HISS gives TiPd5Sb [P4/mmm] an electronic DOS in a window of about ±0.4 eV centered on the Fermi energy of 0.357 states/eV per atom.

AM05 gives an Ag dopant on a Ca site in brownmillerite-type dicalcium aluminate (1 of 8 replaced) (remark: doubtful: it includes the strain energy of another functional's geometry) a substitution energy E_sub of 7.12 eV.

vdW-DF-C09 gives a neutral Co vacancy in CoCuAl4 [P3m1] (24-atom host supercell) an electronic DOS in a window of about ±0.4 eV centered on the Fermi energy of 0.466 states/eV per atom, a total spin moment ms of the cell of 0.000 μ_B and a largest on-site spin moment of 0.000 μ_B.

HSE06 predicts that the (110) surface of WIr [P4/mmm] (7.8 Å film) (remark: doubtful: it includes the strain energy of another functional's geometry) has a surface formation energy of 3.88 J/m^2.

BLYP predicts that a half-Heusler YbPdBi(110) slab (9.4 Å slab) has a work function φ of 3.53 eV.

PBEsol predicts that a NbRu2RhAl2(110) slab [P4mm] (8.6 Å slab) has a work function φ of 4.68 eV.

r²SCAN+rVV10 predicts that an In dopant on a B site in Mg3BN3 (magnesium boron nitride) [P4/mmm] (1 of 8 replaced) has a calculated largest gap near EF of 0.599 eV and a calculated energy gap between occupied and unoccupied states of 0.534 eV.

HSE06+D3 predicts that HfZrTiS3Se3 [Cm] has a volume of 23.2 Å³ per atom.

r2SCAN predicts that MoGa3 [P42/mnm] has an a-axis lattice constant of 6.483 Å and a length of lattice vector c of 7.374 Å.

LDA predicts that a V6Mo2Mn(001) slab [C2/m] (6.3 Å slab) has a work function φ of 3.89 eV.

HSE06 gives Au substituting for Ag (10-fold site) in CaAg6Ga4 [P-6m2] (1 in 18) an electronic DOS in a window of about ±0.4 eV centered on the Fermi energy of 0.309 states/eV per atom.

PBEsol gives Sc2Nb2Fe2SiGe3 [Cm] a calculated Eg of 0.00 eV.

r2SCAN predicts that Ca6VS4O4 [I4/mmm] (remark: doubtful: it includes the strain energy of another functional's geometry) has a ΔH_mix relative to Ca6VO8 (Fm-3m) and Ca6VS8 (Fm-3m) of 242.2 meV per atom.

LDA predicts that a neutral F vacancy (site 1 of 3) in a sheet of In3SeF7 (33-atom host supercell) (remark: doubtful) has a total spin moment ms of the cell of 0.468 μ_B and a largest on-site spin moment of 0.059 μ_B.

PBEsol gives a neutral Ni antisite on the Pt site in CaNiPt3O8 [R-3m] (26-atom host supercell) a total spin moment ms of the cell of 4 μ_B and a largest on-site spin moment of 1.577 μ_B.

r2SCAN gives HfPt6Al [P4/mmm] an electronic DOS in a window of about ±0.4 eV centered on the Fermi energy of 0.460 states/eV per atom.